Calculated properties

According to r²SCAN, silver at the nickel position (Ag_Ni) in ScNi₂Zn₁₀ (P1̄) (1 in 4) has a ΔE_sub of 0.91 eV.
At the r²SCAN level, a neutral indium vacancy (V_In) in InNiGe (F4̄3m) (24-atom cell, from the pure elements) (remark: doubtful) shows a formation energy E_f of 1.86 eV.